Computed values

1. amorphous InGaZnO4 (cooled at 270 K/ps), In atom (neighbours O at 2.08, 2.09, 2.14, 2.17 and 2.24 Å; nearest metal Ga at 3.04 Å), defect-free, quenched sample 8: DFT (r2SCAN) (remark: not checked against measurements; a learned potential made the glass) In 1s binding energy shift without final-state effects, relative to the In average in the defect-free film 0.54 eV